{"formula": "AlS", "sg": "P63/mmc", "xc": "r2SCAN+rVV10 shifted to the HSE06 gap", "ordinary refractive index at 589 nm": 2.57, "RI at 589 nm (along c)": 2.37}
{"formula": "C₈H₅CuN₇O₂", "sg": "#2", "xc": "r2SCAN+rVV10 shifted to the HSE06 gap", "index of refraction at 589 nm along a principal axis tilted 20° from b": 1.64, "principal refractive index at 589 nm (3° from a)": 1.82, "refractive index at 589 nm normal to the ab plane": 2.01}
{"formula": "K2CeAu2Se4", "sg": "C2/m", "xc": "r2SCAN+rVV10 shifted to the HSE06 gap", "refractive index at 589 nm normal to the ab plane": 2.89, "refractive index along the b axis at 589 nm": 3.25, "refractive index for 589 nm light polarised parallel to the a-axis": 3.44}
{"formula": "neptunium tribromide", "sg": "#63", "xc": "r2SCAN+rVV10 shifted to the HSE06 gap", "refractive index for 589 nm light polarised parallel to the a-axis": 2.25, "refractive index along the b axis at 589 nm": 2.05, "RI at 589 nm (along c)": 2.13}
{"formula": "Ca3SnTe4", "sg": "P4/mmm", "xc": "r2SCAN+rVV10 shifted to the HSE06 gap", "ordinary refractive index at 589 nm": 1.93, "RI at 589 nm (along c)": 3.25}
{"formula": "Cs3Ca2I7", "sg": "I4/mmm", "xc": "r2SCAN+rVV10 shifted to the HSE06 gap", "ordinary refractive index at 589 nm": 1.85, "RI at 589 nm (along c)": 1.86}
{"formula": "MgVO3", "sg": "Pnma", "xc": "r2SCAN+U shifted to the HSE06 gap", "refractive index for 589 nm light polarised parallel to the a-axis": 3.13, "refractive index along the b axis at 589 nm": 2.46, "RI at 589 nm (along c)": 3.04}
{"formula": "SrRbPS₄", "sg": "#11", "xc": "r2SCAN+rVV10 shifted to the HSE06 gap", "refractive index n for 589 nm light polarised at 45° to the c axis": 2.07, "refractive index along the b axis at 589 nm": 2.10, "principal refractive index at 589 nm (26° from a)": 2.12}
{"formula": "PuLaKCl₆", "sg": "#163", "xc": "r2SCAN+rVV10 shifted to the HSE06 gap", "ordinary refractive index at 589 nm": 2.43, "RI at 589 nm (along c)": 1.71}
{"formula": "OsRbF₈", "sg": "#129", "xc": "r2SCAN shifted to the HSE06 gap", "ordinary refractive index at 589 nm": 1.75, "RI at 589 nm (along c)": 1.72}
{"formula": "VCr₂ScO₆", "sg": "#146", "xc": "r2SCAN+U shifted to the HSE06 gap", "ordinary refractive index at 589 nm": 2.27, "RI at 589 nm (along c)": 2.25}
{"formula": "Mn₂Ac₃LiO₉", "sg": "#164", "xc": "r2SCAN+U shifted to the HSE06 gap", "ordinary refractive index at 589 nm": 2.34, "RI at 589 nm (along c)": 2.33}